Calculated properties

With rev-vdW-DF2, we obtain for H in place of one Cu atom 2.5 Å below the Cu(110) surface (H sits at the side of the vacancy, whose formation is included) a perpendicular height of hydrogen measured from the outermost atoms of the clean surface of -3.62 Å, a H displacement from the ideal lattice site of 1.64 Å, a nearest H–Cu separation of 1.80 Å, a QTAIM charge of H of -0.20 e and a greatest distance moved by a host atom of 0.21 Å.
With rev-vdW-DF2, we obtain for Mo(110) with one top-layer Mo atom replaced by H (H in a side position in the vacancy, including vacancy formation) (remark: metastable, as the impurity lies lower away from the site) a perpendicular height of hydrogen measured from the outermost atoms of the clean surface of 0.87 Å, a H displacement from the ideal lattice site of 1.70 Å, a nearest H–Mo separation of 1.90 Å, a QTAIM charge of H of -0.42 e and a greatest distance moved by a host atom of 0.09 Å.
Calculations on H absorbed interstitially below the stepped Rh(211) surface (adsorbate density 9.9 H nm⁻² (7/cell), lowest-energy subsurface position of the weakest-bound atom for depths down to 2.15 Å, remaining adsorbates on the surface) with rev-vdW-DF2 yield a perpendicular height of hydrogen measured from the outermost atoms of the clean surface of -1.99 Å, a nearest H–Rh separation of 1.85 Å, a d(H–H) to the nearest other atom of the adlayer of 2.44 Å and a QTAIM charge of H of -0.06 e.
Calculations on H/Ti5Si3(0001) (Si–Ti-terminated surface) (hydrogen in the energetically favored site, area density 2.1 nm⁻²) with rev-vdW-DF2 yield a perpendicular height of hydrogen measured from the outermost atoms of the clean surface of 0.60 Å, a nearest H–Ti separation of 1.95 Å and a QTAIM charge of H of -0.64 e.